Calculated properties

Formula  Space group  Case  Method  Remark  Result
yttrium platinum arsenide (YPtAs)  P63/mmc  r2SCAN-relaxed structure  LAK  -  product of bulk resistivity and electron mean free path for current along a, with constant mean free path 44.1 ×10⁻¹⁶ Ω m²; c-axis ρ₀λ figure of merit in the constant-mean-free-path approximation 22.2 ×10⁻¹⁶ Ω m²; product of bulk resistivity and electron mean free path ρ0λ (constant λ, conductivity averaged over directions) 33.2 ×10⁻¹⁶ Ω m²
Hf2Ga intermetallic  I4/mcm  r2SCAN-relaxed structure  HSE06  -  product of bulk resistivity and electron mean free path for current along a, with constant mean free path 17.3 ×10⁻¹⁶ Ω m²; c-axis ρ₀λ figure of merit in the constant-mean-free-path approximation 7.81 ×10⁻¹⁶ Ω m²; product of bulk resistivity and electron mean free path ρ0λ (constant λ, conductivity averaged over directions) 12.3 ×10⁻¹⁶ Ω m²
Heusler Pd2ZrAl  -  -  RPBE  not checked against measurements; the phonons aren't converged; the lattice has imaginary phonons at 295 K in one or more functionals  ρ₀ × λ, isotropic constant electron mean free path 11.3 ×10⁻¹⁶ Ω m²
SrPt3Al2 intermetallic  P6/mmm  -  TASK  not checked against measurements; the lattice has imaginary phonons at 295 K in one or more functionals  product of bulk resistivity and electron mean free path for current along a, with constant mean free path 32.0 ×10⁻¹⁶ Ω m²; c-axis ρ₀λ figure of merit in the constant-mean-free-path approximation 7.06 ×10⁻¹⁶ Ω m²; orientation-averaged ρ₀λ figure of merit in the constant-mean-free-path approximation 14.7 ×10⁻¹⁶ Ω m²
LaOs2Si2  I4/mmm  r2SCAN structure  HSE06  -  product of bulk resistivity and electron mean free path for current along a, with constant mean free path 25.0 ×10⁻¹⁶ Ω m²; c-axis ρ₀λ figure of merit in the constant-mean-free-path approximation 10.1 ×10⁻¹⁶ Ω m²; product of bulk resistivity and electron mean free path ρ0λ (constant λ, conductivity averaged over directions) 16.7 ×10⁻¹⁶ Ω m²
Y3Ag3Ga8 intermetallic  Immm  structure optimized with r2SCAN, axes chosen so that c > b > a  HSE06  -  product of bulk resistivity and electron mean free path for current along a, with constant mean free path 28.6 ×10⁻¹⁶ Ω m²; resistivity–mean free path product for transport along b, constant-λ approximation 50.5 ×10⁻¹⁶ Ω m²; c-axis ρ₀λ figure of merit in the constant-mean-free-path approximation 30.5 ×10⁻¹⁶ Ω m²; product of bulk resistivity and electron mean free path ρ0λ (constant λ, conductivity averaged over directions) 34.3 ×10⁻¹⁶ Ω m²
B33 ZrNi  Cmcm  r2SCAN structure, axes a < c < b  LAK  the lattice has imaginary phonons at 295 K in one or more functionals  product of bulk resistivity and electron mean free path for current along a, with constant mean free path 12.0 ×10⁻¹⁶ Ω m²; resistivity–mean free path product for transport along b, constant-λ approximation 18.6 ×10⁻¹⁶ Ω m²; c-axis ρ₀λ figure of merit in the constant-mean-free-path approximation 20.2 ×10⁻¹⁶ Ω m²; product of bulk resistivity and electron mean free path ρ0λ (constant λ, conductivity averaged over directions) 16.1 ×10⁻¹⁶ Ω m²
Hf2Pd2In  P4/mbm  r2SCAN structure  HSE06  -  product of bulk resistivity and electron mean free path for current along a, with constant mean free path 34.9 ×10⁻¹⁶ Ω m²; c-axis ρ₀λ figure of merit in the constant-mean-free-path approximation 8.09 ×10⁻¹⁶ Ω m²; product of bulk resistivity and electron mean free path ρ0λ (constant λ, conductivity averaged over directions) 16.6 ×10⁻¹⁶ Ω m²